Calculated properties

AlMe3 adsorbed on bare rutile TiO2(110), intact molecule, surface coverage 0.87 nm^-2 by r2SCAN+rVV10 (remark: not checked against measurements; partly dissociated, with a bond stretched by over 18%; depends on the slab's thickness; counts from the monomer, though the vapour can be largely dimers; at best metastable, as a reacted form is lower in r2SCAN+rVV10) -> adsorption energy (negative if bound) -1.56 eV
W(110) slab, initially bare, with F surface coverage of 14.2 atoms per square nanometre, removal of one surface atom as WF6(g), lateral cell area of 0.85 nm² by r2SCAN+rVV10 (remark: not checked against measurements; an upper bound) -> removal energy of the most easily removed site found, with surface species providing any ligands 6.75 eV
H$_2$O$_2$ + Si(GeH$_3$)$_3$(SiH$_2$OH) → H$_2$O + Si(GeH$_3$)$_3$(OSiH$_2$OH) (in water), 1 M undissociated species in pure water, implicit solvent only by ωB97M-V/SMD//B3LYP-D4 (remark: checked against only a few measurements) -> ΔG$_{rxn}$ at 25 °C -503.6 kJ mol⁻¹, change in electronic energy on reaction -519.6 kJ mol⁻¹
elementary step cyclo[C(C)CHCHCHCH]* + O* -> cyclo[C(C)CCHCHCH]* + OH* on the Rh(211) surface by rev-vdW-DF2 (remark: not checked against measurements) -> reaction energy with each species adsorbed separately 0.15 eV
zinc atom replacing molybdenum in a free-standing 2H-MoTe$_2$ monolayer by r2SCAN+rVV10 (remark: not checked against measurements) -> defect formation energy in the neutral charge state, with chemical potentials set by hcp Zn and bcc Mo 3.18 eV
CH$_3$C(CH)OH* → CH$_3$C(C)OH* + H* on Ir(211) by rev-vdW-DF2 (remark: not checked against measurements) -> reaction energy with each species adsorbed separately -0.28 eV
cubic Si (Fd-3m, No. 227), recoiling Si atom, PKA coordinated by 4 Si, 144-atom supercell, 0 K, recoil direction [1 0.31 -0.38], 56° from the direction to a bonded neighbor, impact parameter 0.2 Å with the Si atom 4.5 Å ahead, single trajectory, PKA energy 17.2 eV by r2SCAN molecular dynamics -> displacement of the primary knock-on atom from its lattice site at 4.17 fs 0.45 Å, displacement of the primary knock-on atom from its lattice site at 5.24 fs 0.56 Å, displacement of the primary knock-on atom from its lattice site at 7.44 fs 0.78 Å, displacement of the primary knock-on atom from its lattice site at 10.91 fs 1.12 Å, displacement of the primary knock-on atom from its lattice site at 17.07 fs 1.67 Å, displacement of the primary knock-on atom from its lattice site at 25.06 fs 2.34 Å
RhTe (P63/mmc) by PBEsol + Boltzmann transport (remark: the same calculation in r2SCAN missed its lab check) -> a-axis phonon-limited resistivity at 373 K 28.2 μΩ·cm, ρ$_{ph}$ along the c axis at 373 K 25.0 μΩ·cm, phonon-limited electrical resistivity at 373 K, averaged over directions 27.1 μΩ·cm
amorphous Al2O3 with 7.2 OH per nm², reaction CF3C2H4SH → C3H4F3S* + H* (by S-H scission), 1.11 nm² cell, gas at 10 Pa by transition-state theory on ωB97M-V//r2SCAN+rVV10 (remark: r2SCAN+rVV10 missed its lab check on sticking probabilities; a lower path may exist; one patch of a glass that a learned potential made; the slab has a lower form; with estimated vibrations) -> log10 of the rate constant from the adsorbed state in s⁻¹ at 250 °C 1.6
perovskite modification of LaAlO$_3$, (110) film at -2% biaxial strain, space group Imma, pseudocubic axes a ≤ b by r2SCAN+rVV10 (remark: this method missed its lab check; r2SCAN+rVV10 missed a lab check of how strain shifts anatase's soft mode) -> wavenumber of the soft transverse optical phonon polarised along a 190 cm-1, polar soft-mode frequency ω$_{SM}$ along b 190 cm-1, soft phonon frequency for polarization along c 197 cm-1, soft-mode share of the a-axis lattice permittivity 0.40, fraction of the b-axis ionic permittivity due to the soft mode 0.39, relative weight of the soft mode in the phonon part of the permittivity (E ∥ c) 0.76
near-interface N-Si2 dangling bond in the Si$_2$N$_2$O/Si(001) system, 4.6 Å into the amorphous Si2N2O from interface 1, total charge 0, reaction: N-H + H′2 → N-H′ + HH′ by DFT-r2SCAN (remark: one path at one site in one model; more than one step, with one saddle converged; not checked against measurements) -> E$_a$,fwd 1.61 eV, reverse barrier 1.61 eV
antipolar orthorhombic (Pbca) HfO$_2$ doped with 6.25 cat.% Sn, fully relaxed, single Hf$_{30}$Sn$_2$O$_{64}$ SQS by r2SCAN+rVV10 -> mean Bader net atomic charge on tin 2.61 e, mean Bader net atomic charge on hafnium 2.73 e, mean Bader net atomic charge on oxygen -1.36 e